DFT results

Au₄ScCa (space group P4/mmm) by r2SCAN => heat of formation -0.75 eV/atom
ordered Hf₀.₅Zr₄.₅Zn (space group P4/mmm) by r2SCAN => L* 81, a* coordinate in CIELAB color space 0.00, b* value 3, metric chroma C*ab 3